DFT results

| formula | system | method | remark | E(+2/0) − EV, with EV of amorphous La2O3 [eV] |
|---|---|---|---|---|
| an O vacancy near the interface of amorphous La2O3 on amorphous HfO2 | 0.4 Å into the amorphous HfO2 from interface 2, at a site bonded to 3 Hf + 1 La | r2SCAN meta-GGA | one site in one model; the glass itself may hold the carrier; not converged with the cell's size; a lower structure may be missing; the same calculation in HSE06 missed its lab check | 2.94 |